First-principles data

Cd7MgS8 [P3m1, No. 156] was studied in r2SCAN-L, where its calculated largest energy gap near the Fermi level equals 1.663 eV and its calculated energy of the lowest unoccupied state relative to the highest occupied state equals 1.663 eV.